Computed values

## amorphous phase of In-Ga-Zn-O with 10:1:1 cation stoichiometry, In atom (bonded to 6 O at 2.10 to 2.26 Å), defect-free, quenched sample 2
r2SCAN results
remark: such values missed their lab check, which had only other elements; a learned potential made the glass
¹¹⁵In C_Q: -125 MHz
quadrupolar asymmetry: 0.62

## (010) surface of NiSi (indexed in Pnma with b as the shortest axis), initially clean, following adsorption of 7.1 hydrogen atoms per nm², 1.13 nm² cell
RPBE//r2SCAN+rVV10 results
remark: a rebuilt layer, which a real surface needn't reach; the starting surface has a lower form
vacuum level relative to the Fermi level: 4.74 eV
work function change relative to the unmodified surface: 0.19 eV